Relaxed structures from a DFT study of Li on Ga's site next to Sc on Ga's site in GaN (P63mc)

They can include metastable forms and reference structures, such as a clean host or a free molecule. Learned potentials proposed many of the starting structures, and made any amorphous part.

A periodic cell (Ga76LiN78Sc, charge -1, net moment 1 μB), relaxed in HSE06:
156
Lattice="11.1438 -2.7574 5.1846 -1.592 -8.2721 10.3692 6.3679 -5.5148 -10.3692" pbc="T T T"
N 7.96 -6.571 -8.451
Ga 6.361 -7.388 -7.775
N 6.364 -7.357 -5.822
N 9.552 -7.359 -5.825
N 12.728 -7.351 -5.825
N 4.755 -4.603 -5.808
Ga 6.37 -9.192 -5.181
Ga 4.774 -6.435 -5.18
Ga 7.956 -6.435 -5.178
Ga 11.131 -6.428 -5.187
N 6.376 -9.191 -3.241
N 9.557 -9.191 -3.233
N 12.734 -9.191 -3.229
N 15.916 -9.199 -3.219
N 4.778 -6.439 -3.226
N 7.956 -6.442 -3.223
N 11.131 -6.432 -3.232
N 3.183 -3.678 -3.228
N 6.36 -3.674 -3.229
Ga 4.783 -10.1 -2.551
Ga 7.959 -10.108 -2.593
Ga 11.143 -10.113 -2.59
Ga 14.324 -10.112 -2.587
Ga 6.367 -7.363 -2.581
Ga 9.545 -7.355 -2.589
Ga 12.716 -7.353 -2.585
Ga 15.901 -7.331 -2.595
Ga 4.776 -4.6 -2.593
Ga 7.954 -4.597 -2.606
N 4.769 -10.024 -0.666
N 6.44 -12.917 -0.614
N 7.969 -10.097 -0.649
N 11.149 -10.108 -0.637
N 14.326 -10.113 -0.637
N 12.73 -7.353 -0.634
N 3.171 -7.334 -0.635
N 6.383 -7.342 -0.632
N 9.557 -7.348 -0.637
N 4.786 -4.606 -0.638
N 7.965 -4.592 -0.645
N 11.15 -4.594 -0.638
N 3.21 -1.871 -0.645
Ga 14.335 -11.95 0.003
Ga 7.976 -11.948 -0.03
Ga 11.158 -11.948 0.001
Li 4.906 -11.839 0.032
Ga 3.215 -9.195 -0.002
Ga 6.344 -9.209 -0.01
Ga 9.55 -9.19 -0.001
Ga 12.738 -9.191 0.004
Ga 4.78 -6.446 -0.004
Ga 7.962 -6.431 -0.002
Ga 11.144 -6.432 0.002
Ga 14.323 -6.433 0.005
Ga 3.195 -3.691 0
Ga 6.372 -3.679 -0.006
Ga 1.609 -0.933 -0.024
N 8.073 -11.884 1.916
N 14.334 -11.946 1.944
N 9.555 -3.68 1.941
N 9.554 -14.706 1.953
N 4.666 -11.904 1.991
N 11.178 -11.944 1.955
N 3.16 -9.161 1.958
N 6.369 -9.193 1.957
N 9.572 -9.165 1.953
N 12.742 -9.187 1.956
N 1.583 -6.429 1.956
N 4.781 -6.441 1.955
N 7.963 -6.429 1.956
N 11.15 -6.427 1.954
N 3.201 -3.709 1.955
N 6.375 -3.675 1.954
Sc 6.341 -12.857 2.49
Ga 9.583 -12.855 2.584
Ga 12.758 -12.862 2.595
Ga 4.744 -10.114 2.572
Ga 7.98 -10.086 2.581
Ga 11.15 -10.105 2.589
Ga 14.331 -10.115 2.601
Ga 6.37 -7.364 2.586
Ga 12.739 -7.351 2.595
Ga 3.178 -7.343 2.593
Ga 9.559 -7.34 2.592
Ga 1.592 -4.598 2.592
Ga 4.789 -4.609 2.591
Ga 7.966 -4.593 2.59
Ga 11.15 -4.591 2.587
Ga 3.193 -1.872 2.584
Ga 6.371 -1.835 2.586
N 14.122 -15.739 4.471
N 9.557 -12.864 4.546
N 12.735 -12.855 4.55
N 7.961 -10.107 4.545
N 11.14 -10.104 4.545
N 6.369 -7.352 4.545
N 9.551 -7.352 4.547
N 12.735 -7.351 4.548
N 3.182 -7.344 4.549
N 1.595 -4.595 4.545
N 4.783 -4.595 4.547
N 7.958 -4.601 4.547
N 11.143 -4.61 4.536
N 6.368 -12.87 4.599
N 1.59 -10.107 4.552
N 4.77 -10.096 4.555
Ga 12.694 -14.662 5.218
Ga 4.766 -11.945 5.171
Ga 7.957 -11.948 5.188
Ga 11.145 -11.938 5.186
Ga 3.184 -9.186 5.185
Ga 6.363 -9.195 5.179
Ga 9.548 -9.192 5.184
Ga 12.734 -9.188 5.186
Ga 1.59 -6.432 5.195
Ga 4.777 -6.435 5.183
Ga 7.957 -6.443 5.185
Ga 11.147 -6.44 5.187
Ga 3.187 -3.679 5.185
Ga 6.369 -3.674 5.188
Ga 9.569 -3.727 5.215
N 7.962 -11.947 7.147
N 11.138 -11.944 7.14
N 3.183 -9.189 7.138
N 6.368 -9.193 7.139
N 9.546 -9.198 7.138
N 11.129 -6.462 7.139
N 1.593 -6.432 7.141
N 4.779 -6.433 7.135
N 7.958 -6.436 7.138
N 12.694 -14.698 7.151
Ga 9.552 -12.866 7.777
Ga 12.735 -12.856 7.782
Ga 1.594 -10.111 7.778
Ga 4.772 -10.112 7.773
Ga 7.958 -10.112 7.78
Ga 11.141 -10.108 7.779
Ga 0.008 -7.353 7.848
Ga 3.185 -7.351 7.777
Ga 6.366 -7.355 7.774
Ga 9.544 -7.366 7.78
N 4.783 -10.113 9.729
N 7.967 -10.106 9.736
N 11.146 -10.108 9.731
N 3.223 -7.356 9.722
N 6.38 -7.352 9.724
N 9.556 -7.356 9.731
Ga 7.962 -11.951 10.356
Ga 11.146 -11.942 10.379
Ga 3.185 -9.19 10.361
Ga 6.368 -9.187 10.358
Ga 9.562 -9.189 10.382
N 11.146 -11.946 12.326
N 6.368 -9.185 12.313
N 9.564 -9.19 12.334
Ga 7.974 -10.103 12.905

A periodic cell (Ga76LiN78Sc, net moment 2 μB), relaxed in HSE06:
156
Lattice="11.1438 -2.7574 5.1846 -1.592 -8.2721 10.3692 6.3679 -5.5148 -10.3692" pbc="T T T"
N 7.96 -6.556 -8.453
Ga 6.363 -7.384 -7.779
N 6.366 -7.356 -5.824
N 9.55 -7.359 -5.827
N 12.725 -7.356 -5.826
N 4.761 -4.599 -5.82
Ga 6.376 -9.191 -5.194
Ga 4.776 -6.432 -5.187
Ga 7.957 -6.433 -5.184
Ga 11.128 -6.432 -5.186
N 6.378 -9.193 -3.24
N 9.557 -9.193 -3.233
N 12.734 -9.192 -3.229
N 15.918 -9.193 -3.22
N 4.779 -6.44 -3.229
N 7.956 -6.443 -3.227
N 11.129 -6.434 -3.233
N 3.184 -3.682 -3.23
N 6.36 -3.676 -3.228
Ga 4.786 -10.116 -2.65
Ga 7.968 -10.112 -2.597
Ga 11.145 -10.115 -2.591
Ga 14.325 -10.111 -2.588
Ga 6.369 -7.357 -2.594
Ga 9.546 -7.356 -2.591
Ga 12.71 -7.357 -2.583
Ga 15.894 -7.326 -2.604
Ga 4.776 -4.599 -2.593
Ga 7.954 -4.598 -2.606
N 4.772 -9.891 -0.703
N 6.436 -12.906 -0.623
N 7.976 -10.104 -0.648
N 11.152 -10.112 -0.637
N 14.329 -10.112 -0.636
N 6.375 -7.352 -0.637
N 9.555 -7.353 -0.638
N 12.73 -7.356 -0.633
N 3.181 -7.345 -0.638
N 4.785 -4.609 -0.638
N 7.961 -4.599 -0.646
N 11.148 -4.598 -0.638
N 3.208 -1.868 -0.647
Li 4.855 -11.998 0.007
Ga 7.984 -11.956 -0.026
Ga 11.158 -11.951 0.001
Ga 14.331 -11.949 -0.009
Ga 6.429 -9.176 0.032
Ga 9.566 -9.191 0.001
Ga 12.739 -9.192 0.003
Ga 4.781 -6.438 0.005
Ga 7.97 -6.43 0
Ga 11.144 -6.434 0.003
Ga 14.324 -6.436 0.003
Ga 3.195 -3.689 0.001
Ga 6.371 -3.68 -0.005
Ga 9.553 -3.685 -0.014
Ga 1.61 -0.936 -0.027
N 4.645 -11.875 1.928
N 8.067 -11.889 1.917
N 14.334 -11.949 1.948
N 9.554 -3.685 1.942
N 9.554 -14.708 1.952
N 11.177 -11.947 1.956
N 3.153 -9.158 1.969
N 6.373 -9.195 1.966
N 9.572 -9.169 1.954
N 12.743 -9.191 1.957
N 1.584 -6.43 1.955
N 4.781 -6.443 1.957
N 7.962 -6.434 1.955
N 11.149 -6.431 1.954
N 3.2 -3.706 1.954
N 6.374 -3.679 1.953
Sc 6.329 -12.845 2.483
Ga 9.582 -12.861 2.585
Ga 12.75 -12.869 2.592
Ga 4.741 -10.104 2.582
Ga 7.99 -10.093 2.594
Ga 11.151 -10.109 2.591
Ga 14.332 -10.11 2.59
Ga 6.372 -7.356 2.598
Ga 12.739 -7.352 2.592
Ga 3.177 -7.333 2.605
Ga 9.56 -7.343 2.595
Ga 1.593 -4.596 2.591
Ga 4.788 -4.606 2.593
Ga 7.963 -4.597 2.59
Ga 11.15 -4.596 2.587
Ga 3.192 -1.869 2.583
Ga 6.368 -1.84 2.585
N 14.134 -15.73 4.479
N 9.552 -12.868 4.545
N 7.962 -10.108 4.549
N 11.143 -10.109 4.547
N 6.37 -7.354 4.55
N 9.553 -7.354 4.549
N 12.739 -7.355 4.547
N 1.596 -4.597 4.545
N 4.782 -4.598 4.547
N 7.956 -4.603 4.547
N 11.143 -4.609 4.537
N 6.362 -12.867 4.587
N 12.73 -12.863 4.551
N 1.59 -10.109 4.555
N 4.771 -10.098 4.55
N 3.183 -7.346 4.553
Ga 12.683 -14.674 5.223
Ga 7.953 -11.95 5.188
Ga 4.765 -11.945 5.18
Ga 11.129 -11.941 5.189
Ga 14.274 -11.921 5.226
Ga 3.183 -9.187 5.188
Ga 6.365 -9.196 5.184
Ga 9.55 -9.192 5.188
Ga 12.728 -9.184 5.189
Ga 1.591 -6.433 5.194
Ga 4.778 -6.435 5.187
Ga 7.96 -6.446 5.19
Ga 11.148 -6.442 5.187
Ga 3.188 -3.679 5.183
Ga 6.367 -3.679 5.188
Ga 9.564 -3.734 5.214
N 7.96 -11.949 7.145
N 11.135 -11.945 7.141
N 3.184 -9.191 7.138
N 6.368 -9.194 7.141
N 9.547 -9.198 7.142
N 11.13 -6.46 7.14
N 1.596 -6.433 7.141
N 4.781 -6.435 7.137
N 7.96 -6.436 7.142
N 12.688 -14.697 7.152
Ga 9.547 -12.869 7.778
Ga 12.721 -12.861 7.793
Ga 1.597 -10.116 7.776
Ga 4.773 -10.112 7.775
Ga 7.957 -10.114 7.778
Ga 11.141 -10.11 7.78
Ga 0.024 -7.366 7.836
Ga 3.19 -7.355 7.776
Ga 6.367 -7.356 7.774
Ga 9.545 -7.366 7.78
N 4.782 -10.116 9.73
N 7.965 -10.112 9.737
N 11.147 -10.112 9.733
N 3.222 -7.359 9.722
N 6.38 -7.355 9.727
N 9.556 -7.359 9.738
Ga 11.144 -11.948 10.379
Ga 3.186 -9.194 10.361
Ga 6.367 -9.191 10.358
Ga 9.561 -9.199 10.369
N 11.146 -11.951 12.325
N 6.368 -9.189 12.316
N 9.564 -9.201 12.34
Ga 7.964 -10.116 12.903

A periodic cell (Ga76LiN78Sc, charge +1, net moment 3 μB), relaxed in HSE06:
156
Lattice="11.1438 -2.7574 5.1846 -1.592 -8.2721 10.3692 6.3679 -5.5148 -10.3692" pbc="T T T"
N 7.956 -6.553 -8.443
Ga 6.353 -7.389 -7.769
N 6.365 -7.355 -5.82
N 9.549 -7.356 -5.823
N 12.722 -7.354 -5.827
N 4.769 -4.595 -5.835
Ga 6.373 -9.189 -5.194
Ga 4.774 -6.428 -5.191
Ga 7.956 -6.435 -5.174
Ga 11.127 -6.429 -5.181
N 6.375 -9.19 -3.236
N 9.555 -9.19 -3.231
N 12.732 -9.19 -3.23
N 15.916 -9.195 -3.221
N 4.776 -6.435 -3.233
N 7.955 -6.441 -3.222
N 11.131 -6.432 -3.23
N 3.183 -3.681 -3.235
N 6.357 -3.673 -3.224
Ga 4.78 -10.1 -2.655
Ga 7.968 -10.101 -2.6
Ga 11.144 -10.111 -2.592
Ga 14.319 -10.11 -2.587
Ga 9.547 -7.352 -2.59
Ga 12.713 -7.356 -2.583
Ga 6.366 -7.349 -2.594
Ga 15.9 -7.329 -2.62
Ga 4.774 -4.597 -2.594
Ga 7.953 -4.595 -2.604
N 6.557 -12.974 -0.671
N 4.774 -9.902 -0.697
N 3.205 -1.857 -0.654
N 7.972 -10.092 -0.648
N 11.147 -10.109 -0.637
N 14.326 -10.109 -0.637
N 12.73 -7.353 -0.634
N 3.179 -7.34 -0.64
N 6.37 -7.345 -0.638
N 9.554 -7.346 -0.637
N 4.781 -4.602 -0.639
N 7.957 -4.594 -0.644
N 11.145 -4.595 -0.636
Li 4.743 -11.934 -0.083
Ga 8.052 -11.897 0.013
Ga 11.165 -11.943 0.003
Ga 14.326 -11.944 -0.01
Ga 6.424 -9.161 0.036
Ga 9.572 -9.174 0.004
Ga 12.737 -9.188 0.003
Ga 4.777 -6.433 0.006
Ga 7.968 -6.424 0.002
Ga 11.145 -6.432 0.002
Ga 14.326 -6.438 -0.005
Ga 3.192 -3.697 0.003
Ga 6.369 -3.678 -0.003
Ga 9.549 -3.683 -0.015
Ga 1.595 -1.022 0.011
N 4.671 -11.89 1.875
N 8.063 -11.886 1.928
N 14.329 -11.945 1.949
N 9.551 -3.683 1.945
N 9.549 -14.704 1.954
N 11.171 -11.944 1.955
N 3.157 -9.163 1.965
N 6.374 -9.191 1.966
N 9.57 -9.167 1.954
N 12.739 -9.188 1.956
N 1.584 -6.43 1.957
N 4.779 -6.44 1.956
N 7.96 -6.432 1.955
N 11.147 -6.429 1.954
N 3.196 -3.701 1.953
N 6.37 -3.675 1.953
Sc 6.338 -12.85 2.521
Ga 9.587 -12.862 2.597
Ga 12.745 -12.864 2.594
Ga 4.747 -10.107 2.566
Ga 7.989 -10.08 2.605
Ga 11.149 -10.104 2.594
Ga 14.328 -10.103 2.588
Ga 6.369 -7.351 2.6
Ga 12.737 -7.351 2.59
Ga 3.178 -7.335 2.601
Ga 9.557 -7.34 2.595
Ga 1.591 -4.596 2.591
Ga 4.785 -4.605 2.594
Ga 7.956 -4.597 2.589
Ga 11.141 -4.6 2.583
Ga 3.196 -1.871 2.595
Ga 6.364 -1.84 2.587
N 14.143 -15.725 4.486
N 9.551 -12.866 4.55
N 4.771 -10.107 4.535
N 11.141 -10.106 4.549
N 6.366 -7.354 4.549
N 9.547 -7.355 4.549
N 12.735 -7.35 4.546
N 1.594 -4.593 4.546
N 4.778 -4.596 4.547
N 7.95 -4.603 4.545
N 11.132 -4.609 4.536
N 6.362 -12.865 4.603
N 12.729 -12.862 4.55
N 1.59 -10.109 4.552
N 7.96 -10.108 4.554
N 3.184 -7.347 4.551
Ga 12.675 -14.673 5.22
Ga 4.763 -11.943 5.19
Ga 7.956 -11.946 5.199
Ga 11.129 -11.937 5.192
Ga 14.271 -11.913 5.222
Ga 3.185 -9.19 5.178
Ga 6.361 -9.196 5.181
Ga 9.548 -9.191 5.192
Ga 12.725 -9.183 5.19
Ga 11.137 -6.454 5.189
Ga 1.596 -6.428 5.177
Ga 4.777 -6.432 5.185
Ga 7.954 -6.446 5.191
Ga 3.187 -3.677 5.185
Ga 6.361 -3.678 5.189
Ga 9.548 -3.736 5.218
N 12.695 -14.697 7.148
N 11.135 -11.944 7.144
N 3.184 -9.19 7.133
N 6.364 -9.193 7.139
N 9.545 -9.197 7.146
N 11.128 -6.458 7.14
N 1.597 -6.428 7.139
N 4.778 -6.431 7.137
N 7.957 -6.434 7.143
N 7.959 -11.947 7.152
Ga 0.014 -7.359 7.726
Ga 9.547 -12.868 7.779
Ga 12.722 -12.86 7.789
Ga 1.601 -10.119 7.762
Ga 4.773 -10.111 7.775
Ga 7.953 -10.112 7.778
Ga 11.139 -10.108 7.78
Ga 3.194 -7.356 7.764
Ga 6.365 -7.355 7.771
Ga 9.541 -7.364 7.78
N 4.776 -10.111 9.731
N 7.959 -10.109 9.74
N 11.145 -10.109 9.741
N 3.21 -7.36 9.717
N 6.373 -7.353 9.726
N 9.552 -7.355 9.741
Ga 11.143 -11.953 10.363
Ga 3.19 -9.195 10.37
Ga 6.362 -9.188 10.358
Ga 9.552 -9.193 10.355
N 11.144 -11.953 12.324
N 6.363 -9.185 12.318
N 9.555 -9.194 12.346
Ga 7.948 -10.117 12.897

A periodic cell (Ga76LiN78Sc, net moment 2 μB), relaxed in HSE06:
156
Lattice="11.1438 -2.7574 5.1846 -1.592 -8.2721 10.3692 6.3679 -5.5148 -10.3692" pbc="T T T"
N 7.96 -6.556 -8.456
Ga 6.363 -7.384 -7.782
N 6.366 -7.356 -5.827
N 9.55 -7.359 -5.83
N 12.725 -7.355 -5.83
N 4.761 -4.599 -5.823
Ga 6.376 -9.19 -5.198
Ga 4.776 -6.432 -5.191
Ga 7.957 -6.432 -5.187
Ga 11.128 -6.431 -5.189
N 6.378 -9.192 -3.243
N 9.557 -9.192 -3.236
N 12.734 -9.192 -3.232
N 15.918 -9.193 -3.224
N 4.779 -6.439 -3.233
N 7.956 -6.442 -3.23
N 11.129 -6.433 -3.236
N 3.184 -3.681 -3.233
N 6.36 -3.675 -3.231
Ga 4.786 -10.115 -2.653
Ga 7.968 -10.112 -2.601
Ga 11.145 -10.114 -2.595
Ga 14.325 -10.11 -2.591
Ga 6.369 -7.356 -2.597
Ga 9.546 -7.355 -2.595
Ga 12.711 -7.357 -2.586
Ga 15.894 -7.326 -2.607
Ga 4.776 -4.598 -2.596
Ga 7.954 -4.597 -2.61
N 7.976 -10.103 -0.651
N 4.772 -9.89 -0.706
N 3.208 -1.868 -0.651
N 6.436 -12.906 -0.626
N 11.152 -10.112 -0.641
N 14.329 -10.112 -0.64
N 6.375 -7.352 -0.64
N 9.556 -7.352 -0.641
N 12.73 -7.355 -0.636
N 3.181 -7.345 -0.641
N 4.785 -4.609 -0.641
N 7.961 -4.598 -0.649
N 11.148 -4.597 -0.642
Li 4.855 -11.997 0.003
Ga 7.984 -11.955 -0.03
Ga 11.158 -11.95 -0.002
Ga 14.331 -11.949 -0.012
Ga 6.429 -9.176 0.029
Ga 9.566 -9.191 -0.002
Ga 12.739 -9.191 0
Ga 4.781 -6.438 0.002
Ga 7.97 -6.429 -0.003
Ga 11.145 -6.433 -0.001
Ga 14.324 -6.436 0
Ga 3.195 -3.688 -0.003
Ga 6.371 -3.68 -0.008
Ga 9.553 -3.684 -0.017
Ga 1.61 -0.935 -0.03
N 9.554 -14.707 1.948
N 4.646 -11.874 1.925
N 8.068 -11.888 1.914
N 14.334 -11.949 1.945
N 6.374 -3.678 1.95
N 9.554 -3.685 1.938
N 11.177 -11.946 1.953
N 3.153 -9.157 1.966
N 6.373 -9.194 1.963
N 9.572 -9.168 1.951
N 12.743 -9.191 1.953
N 1.584 -6.43 1.952
N 4.781 -6.442 1.954
N 7.962 -6.433 1.952
N 11.149 -6.431 1.951
N 3.2 -3.706 1.951
Sc 6.329 -12.845 2.479
Ga 9.582 -12.861 2.582
Ga 12.75 -12.868 2.589
Ga 4.741 -10.103 2.579
Ga 7.99 -10.092 2.591
Ga 11.151 -10.108 2.588
Ga 14.332 -10.109 2.587
Ga 6.372 -7.355 2.595
Ga 12.739 -7.352 2.589
Ga 3.177 -7.332 2.601
Ga 9.56 -7.342 2.592
Ga 1.593 -4.596 2.588
Ga 4.788 -4.606 2.59
Ga 7.963 -4.597 2.587
Ga 11.15 -4.596 2.584
Ga 3.192 -1.868 2.58
Ga 6.368 -1.839 2.582
N 14.134 -15.73 4.476
N 9.552 -12.868 4.542
N 12.73 -12.863 4.548
N 4.771 -10.098 4.547
N 7.962 -10.108 4.546
N 11.143 -10.108 4.544
N 6.37 -7.353 4.546
N 9.553 -7.354 4.546
N 12.739 -7.355 4.543
N 3.183 -7.345 4.55
N 1.596 -4.596 4.542
N 4.782 -4.597 4.544
N 7.957 -4.603 4.544
N 11.143 -4.609 4.533
N 6.362 -12.866 4.583
N 1.59 -10.109 4.552
Ga 12.683 -14.673 5.22
Ga 4.766 -11.944 5.177
Ga 7.953 -11.95 5.185
Ga 11.129 -11.941 5.186
Ga 14.274 -11.92 5.223
Ga 3.183 -9.187 5.185
Ga 6.365 -9.195 5.18
Ga 9.55 -9.191 5.185
Ga 12.728 -9.184 5.186
Ga 1.591 -6.432 5.19
Ga 4.778 -6.434 5.184
Ga 7.96 -6.445 5.186
Ga 11.148 -6.441 5.184
Ga 3.188 -3.679 5.18
Ga 6.367 -3.678 5.185
Ga 9.564 -3.733 5.21
N 12.688 -14.696 7.149
N 7.96 -11.949 7.142
N 11.135 -11.945 7.137
N 3.184 -9.191 7.135
N 6.368 -9.194 7.137
N 9.547 -9.198 7.139
N 11.13 -6.459 7.136
N 1.596 -6.433 7.137
N 4.781 -6.434 7.134
N 7.96 -6.435 7.139
Ga 9.547 -12.868 7.775
Ga 12.721 -12.86 7.79
Ga 1.597 -10.115 7.772
Ga 4.773 -10.112 7.772
Ga 7.957 -10.114 7.775
Ga 11.141 -10.109 7.777
Ga 0.023 -7.365 7.833
Ga 3.19 -7.355 7.773
Ga 6.368 -7.356 7.771
Ga 9.545 -7.365 7.777
N 4.782 -10.115 9.727
N 7.965 -10.112 9.734
N 11.147 -10.111 9.73
N 3.222 -7.358 9.719
N 6.38 -7.355 9.724
N 9.556 -7.359 9.735
Ga 11.144 -11.947 10.376
Ga 3.186 -9.193 10.358
Ga 6.367 -9.191 10.354
Ga 9.561 -9.198 10.366
N 11.146 -11.95 12.322
N 6.368 -9.188 12.313
N 9.564 -9.2 12.336
Ga 7.964 -10.115 12.9

A periodic cell (Ga76LiN78Sc, charge -1, net moment 1 μB), relaxed in HSE06:
156
Lattice="11.1438 -2.7574 5.1846 -1.592 -8.2721 10.3692 6.3679 -5.5148 -10.3692" pbc="T T T"
N 7.956 -6.562 -8.457
Ga 6.35 -7.377 -7.794
N 6.361 -7.355 -5.83
N 9.543 -7.358 -5.828
N 12.708 -7.35 -5.826
N 4.757 -4.598 -5.818
Ga 6.371 -9.189 -5.198
Ga 4.773 -6.429 -5.193
Ga 7.953 -6.434 -5.187
Ga 11.133 -6.435 -5.191
N 6.375 -9.192 -3.244
N 9.555 -9.191 -3.235
N 12.731 -9.191 -3.235
N 15.913 -9.189 -3.233
N 4.777 -6.439 -3.232
N 7.953 -6.442 -3.227
N 11.127 -6.432 -3.234
N 3.182 -3.678 -3.232
N 6.358 -3.674 -3.232
Ga 4.781 -10.126 -2.65
Ga 7.964 -10.111 -2.6
Ga 11.146 -10.112 -2.597
Ga 14.33 -10.104 -2.602
Ga 6.366 -7.358 -2.595
Ga 9.546 -7.354 -2.594
Ga 12.719 -7.352 -2.598
Ga 15.903 -7.322 -2.617
Ga 4.774 -4.597 -2.597
Ga 7.952 -4.595 -2.61
N 7.979 -10.1 -0.65
N 4.776 -9.872 -0.714
N 6.449 -12.901 -0.616
N 11.152 -10.11 -0.641
N 14.326 -10.111 -0.643
N 6.375 -7.351 -0.638
N 12.728 -7.353 -0.64
N 3.177 -7.346 -0.64
N 9.554 -7.349 -0.64
N 4.782 -4.609 -0.641
N 7.96 -4.595 -0.65
N 11.146 -4.593 -0.641
N 3.206 -1.868 -0.649
Li 4.744 -12.118 0.027
Ga 7.983 -11.955 -0.026
Ga 11.161 -11.95 -0.001
Ga 14.33 -11.948 -0.013
Ga 6.427 -9.181 0.031
Ga 9.567 -9.188 -0.001
Ga 12.74 -9.188 -0.003
Ga 4.778 -6.44 0.002
Ga 7.968 -6.425 -0.001
Ga 11.145 -6.429 -0.001
Ga 14.323 -6.435 -0.003
Ga 3.191 -3.687 -0.003
Ga 6.37 -3.678 -0.005
Ga 9.551 -3.676 -0.004
Ga 1.599 -0.93 -0.032
N 9.55 -14.706 1.949
N 8.08 -11.879 1.916
N 14.334 -11.947 1.942
N 11.149 -6.428 1.95
N 9.552 -3.681 1.937
N 4.679 -11.877 1.986
N 11.18 -11.943 1.953
N 3.156 -9.16 1.965
N 6.376 -9.188 1.966
N 9.575 -9.164 1.952
N 12.743 -9.188 1.953
N 1.583 -6.43 1.952
N 4.78 -6.442 1.955
N 7.961 -6.43 1.952
N 3.198 -3.707 1.951
N 6.372 -3.677 1.95
Sc 6.344 -12.847 2.486
Ga 9.586 -12.859 2.583
Ga 12.752 -12.875 2.593
Ga 4.748 -10.106 2.587
Ga 7.991 -10.088 2.592
Ga 11.152 -10.108 2.589
Ga 14.33 -10.112 2.588
Ga 6.373 -7.352 2.598
Ga 3.175 -7.337 2.6
Ga 9.56 -7.337 2.593
Ga 12.736 -7.349 2.591
Ga 1.589 -4.594 2.587
Ga 4.788 -4.604 2.592
Ga 7.967 -4.589 2.597
Ga 11.141 -4.587 2.588
Ga 3.188 -1.867 2.581
Ga 6.371 -1.835 2.593
N 14.245 -15.659 4.513
N 9.55 -12.867 4.543
N 12.727 -12.869 4.547
N 1.588 -10.107 4.549
N 7.961 -10.106 4.548
N 11.141 -10.111 4.545
N 6.367 -7.354 4.549
N 9.55 -7.355 4.546
N 12.733 -7.353 4.545
N 1.593 -4.596 4.542
N 4.777 -4.598 4.545
N 7.951 -4.612 4.547
N 11.134 -4.603 4.533
N 6.365 -12.867 4.596
N 4.769 -10.09 4.558
N 3.179 -7.344 4.55
Ga 12.75 -14.729 5.177
Ga 11.136 -11.953 5.184
Ga 4.764 -11.943 5.167
Ga 7.955 -11.95 5.187
Ga 14.271 -11.933 5.217
Ga 3.179 -9.185 5.186
Ga 6.364 -9.192 5.184
Ga 9.55 -9.19 5.185
Ga 12.725 -9.184 5.185
Ga 1.586 -6.432 5.193
Ga 4.776 -6.433 5.184
Ga 7.959 -6.434 5.185
Ga 11.139 -6.426 5.182
Ga 3.186 -3.677 5.179
Ga 6.372 -3.672 5.176
Ga 9.549 -3.643 5.169
N 12.693 -14.7 7.138
N 7.959 -11.947 7.144
N 11.135 -11.945 7.138
N 3.181 -9.189 7.137
N 6.367 -9.192 7.14
N 9.546 -9.199 7.138
N 11.127 -6.46 7.136
N 1.592 -6.431 7.14
N 4.778 -6.434 7.134
N 7.958 -6.436 7.14
Ga 9.548 -12.868 7.776
Ga 12.724 -12.872 7.779
Ga 1.59 -10.11 7.775
Ga 4.771 -10.111 7.773
Ga 7.956 -10.113 7.778
Ga 11.139 -10.111 7.777
Ga 0.005 -7.356 7.846
Ga 3.185 -7.352 7.776
Ga 6.367 -7.354 7.773
Ga 9.543 -7.365 7.777
N 4.781 -10.114 9.727
N 7.963 -10.11 9.729
N 11.144 -10.11 9.729
N 3.227 -7.356 9.72
N 6.38 -7.355 9.723
N 9.554 -7.36 9.733
Ga 11.143 -11.945 10.377
Ga 3.185 -9.192 10.36
Ga 6.369 -9.192 10.367
Ga 9.554 -9.201 10.38
N 11.144 -11.946 12.323
N 6.365 -9.188 12.31
N 9.556 -9.202 12.332
Ga 7.95 -10.117 12.997
